DFT results

r2SCAN gives Mn₄FeGe₃ (P-6c2) a density of 7.39 g/cm³, an energy above competing phases of 13 meV/atom, a cohesive energy of 3.82 eV/atom and a states at Fermi level of 0.34 per eV per atom.